Compound & System & Theory & Remark & Result \\
\hline
a-InGaZnO$_4$ obtained at a quenching rate of 270 K ps⁻¹ & Zn atom (bonded to 4 O at 1.89 to 2.11 Å) (the highest in coupling of 3 such), defect-free, melt-quenched sample 8 & r²SCAN with semicore states & such values missed their lab check; a learned potential made the glass & C_Q (e²qQ/h) of ⁶⁷Zn 33.9 MHz \\
amorphous Ga-Zn oxide (Ga:Zn = 1:1) & Zn atom (bonded to 4 O; 3.65 Å from the defect) (the lower in coupling of 2 such) at an O vacancy holding two H (charge +2; as one H on metal and a hydroxyl; the missing O was bonded to 2 Ga and 2 Zn; nearest metals Ga at 1.8 Å, Zn at 2.6 Å, Zn at 2.9 Å, Ga at 3.0 Å and Zn at 3.1 Å) & r2SCAN meta-GGA & such values missed their lab check; a learned potential made the glass & C_Q (e²qQ/h) of ⁶⁷Zn -29.5 MHz; EFG asymmetry parameter η 0.79 \\